| crystal | symmetry | case | method | remark | substitution energy [eV] |
|---|---|---|---|---|---|
| Ta3WCu4Al4 | Cm | Nb substituting for Ta (next to 7 Al, 5 Cu, 1 Ta and 3 W), 1 in 9 | r2SCAN | - | -0.08 |
| BaGaBO3F2 | P63/m | Cd_Ga, sublattice concentration 1/6 | vdW-DF-C09 | doubtful: it includes the strain energy of another functional's geometry | 4.35 |
| Nb | Im-3m | Al substituting for Nb, 1 in 32 | r2SCAN | - | -0.86 |
| cubic double perovskite Sr2AlTaO6 | - | Cd_Ta, sublattice concentration 1/4 | MACE-MPA-0 (machine-learned potential) | doubtful | 12.22 |
| spinel GeCu2O4 | I41/amd | Ga substituting for Ge, 1 in 4 | SOGGA | - | 0.38 |
| h-YInO3 | - | Ge_O (site 3 of 4), sublattice concentration 1/18 | PBEsol | - | 8.17 |
| CaYO2Cl | C2/m | Br_Cl, sublattice concentration 1/6 | PBEsol | - | 0.35 |
| L12 NbRu3 | Pm-3m | In_Nb, sublattice concentration 1/8 | TM | doubtful: it includes the strain energy of another functional's geometry | 1.87 |
| Ti2NbCo6Pt3 | Pm | Cu substituting for Pt (next to 8 Co, 2 Nb and 2 Ti), 1 in 6 | SOGGA11 | doubtful: it includes the strain energy of another functional's geometry | 1.28 |
| InGa5P6 | R3 | Cd_In, sublattice concentration 1/4 | PET-OMAD-S (machine-learned potential) | - | 0.72 |
| SrScPt2In | I-4m2 | Hg_In, sublattice concentration 1/5 | MACE-MPA-0 (machine-learned potential) | - | 0.48 |
| KLa2TaO6 | R3 | Ba_K, sublattice concentration 1/4 | r2SCAN | - | -0.58 |
| InGeS3 | - | Cd_In in a sheet, sublattice concentration 1/8 | PET-OMat-S (machine-learned potential) | - | 0.47 |
| Al8Si | I4/mmm | Tl substituting for Al (next to 10 Al and 2 Si), 1 in 64 | LDA | doubtful: it includes the strain energy of another functional's geometry | 1.30 |
| BaPtN | P42/mmc | Au_Pt, sublattice concentration 1/8 | r2SCAN | - | 1.33 |
| InAl5Sb6 | P3m1 | Ge substituting for In, 1 in 4 | r2SCAN | - | 1.25 |
| Hf4AuZnC2 | P-6m2 | O_C, sublattice concentration 1/8 | HSE06 | - | -2.92 |
| TiNbCo6 | Fm-3m | Zr_Ti, sublattice concentration 1/4 | r2SCAN+SOC | - | 0.49 |
| Cd7SSe2Te4 | Cm | Mn substituting for Cd (site 4 of 7), 1 in 14 | PET-OMat-S (machine-learned potential) | - | 0.45 |
| Ni3ZnO7 | R-3 | S_O (next to 3 Ni), sublattice concentration 1/28 | HSE06 | - | 1.29 |
| URhAl | P-62m | Ni_Rh (next to 6 Al and 3 U), sublattice concentration 1/9 | MACE-MPA-0 (machine-learned potential) | - | 0.77 |
| In5P2AsSb2 | F222 | Ge substituting for In (next to 4 Sb), 1 in 15 | MS-PBEl | doubtful: it includes the strain energy of another functional's geometry | 0.89 |
| 4H-SnS2 | - | Zn_Sn, sublattice concentration 1/8 | SevenNet-0 (machine-learned potential) | doubtful: it includes the strain energy of another functional's geometry | 1.32 |
| LiNbO3-type ZnTiO3 | - | Mo_Zn, sublattice concentration 1/8 | HSE06 | doubtful: it includes the strain energy of another functional's geometry | 1.07 |
| Sr3V2O8 | R-3m | Bi substituting for V, 1 in 4 | TM | doubtful: it includes the strain energy of another functional's geometry | 7.70 |
| AgCl | P42/mnm | Cd_Ag, sublattice concentration 1/16 | optB88-vdW | doubtful: it includes the strain energy of another functional's geometry | 0.01 |
| Ca3LaPd4 | P4/mmm | Y substituting for Ca (next to 6 Ca and 8 Pd), 1 in 12 | rev-vdW-DF2 | doubtful: it includes the strain energy of another functional's geometry | -0.67 |
| W2TiSi2C5 | P3m1 | Ga_Si (site 2 of 2), sublattice concentration 1/8 | TM | doubtful: it includes the strain energy of another functional's geometry | 0.94 |
| TiMoSe3Te | P3m1 | S substituting for Se (site 2 of 3), 1 in 12 | r2SCAN+rVV10 | - | -0.34 |
| ZrNiSi | P4/nmm | Cu_Ni, sublattice concentration 1/8 | SOGGA | - | 0.64 |
| La2RhPt3Si4 | C222 | Sr substituting for La, 1 in 6 | HSE06 | - | 1.34 |
| TaAu4 | C2/m | Cr_Ta, sublattice concentration 1/6 | AM05 | doubtful: it includes the strain energy of another functional's geometry | -0.16 |